Calculated properties

Calculations on WSrO4 (space group Cmc21) with r2SCANh yield a calculated E_g (direct) of 3.693 eV.

With DFT (PBEsol), we obtain for Ga2Al2Ti2Lu (space group Imm2) a longitudinal sound velocity v_l (polycrystalline) of 5.532 km s⁻¹, a polycrystalline transverse sound velocity of 3.268 km s⁻¹ and a Debye temperature derived from elastic moduli of 418.2 K.

With DFT (PBEsol), we obtain for In2AgAsS2 (space group I-4m2) (external pressure of 1 GPa) a lowest optical-branch frequency at the BZ center (negative for an imaginary mode) of 34.83 cm⁻¹.

With hybrid DFT (HSE06), we obtain for Ga2PtRh3 (space group P2/m) (+3% biaxial strain parallel to (001), zero out-of-plane strain) an electronic DOS in a window of about ±0.2 eV centered on the Fermi energy of 0.512 states/eV per atom, an energy difference ΔE with respect to the unstrained lattice of 36.00 meV atom⁻¹ and an average in-plane normal stress (+ tensile, − compressive) of 12.58 GPa.